Calculated properties

Task: estimate the PBE0-D3(BJ) result for the gas-phase reaction P(iBu)3 → P(iBu)2 + iBu.
Answer: P-C bond length to the leaving ligand in the reactant 1.849 Å, total WMBO to the leaving ligand 0.96, relaxed force constant (1/compliance constant) of the scissile bond 276 N/m, total Bader charge of the departing ligand in the reactant complex -0.50 e and unrelaxed electronic dissociation energy 341 kJ mol⁻¹

Task: estimate the PBE0-D3(BJ) result for the gas-phase reaction PH2(CF3) → PH2 + CF3.
Answer: P-C bond length to the leaving ligand in the reactant 1.882 Å, total WMBO to the leaving ligand 0.94, relaxed force constant (1/compliance constant) of the scissile bond 268 N/m, total Bader charge of the departing ligand in the reactant complex -0.58 e and unrelaxed electronic dissociation energy 316 kJ mol⁻¹